With HSE06 hybrid DFT, we obtain for Nd2CoMnO6 (P21/c) (remark: 4f moments left out) a magnetic moment of 0.60 μB/atom.

Calculations on AgTiNS (Pmmn) with r²SCANh yield a magnetic moment of 0.00 μB/atom.

Calculations on SrGa4O7 (C2/c) with r2SCAN meta-GGA yield a magnetic moment of 0.00 μB/atom.

With r2SCAN meta-GGA, we obtain for LiNdCu2O4 (P4/mmm) (remark: 4f moments left out) a magnetic moment of 0.00 μB/atom.